DFT results

Ba$_2$SrMg$_2$Bi$_4$ in C2/m, #12 | PBEsol (remark: without LO-TO splitting) | highest zone-center phonon: 217 cm⁻¹
MgSe in P42/mnm, +1.6% biaxial strain in the (100) plane, other dimensions held | PBEsol (remark: without LO-TO splitting) | highest zone-center phonon: 298 cm⁻¹
HfSi$_5$C$_4$Ge$_2$ in P3m1, #156 | PBEsol (remark: without LO-TO splitting) | highest zone-center phonon: 860 cm⁻¹
SrCu2GeP in I4mm | MACE-MPA-0 (machine-learned potential) (remark: without LO-TO splitting) | highest zone-center phonon: 241 cm⁻¹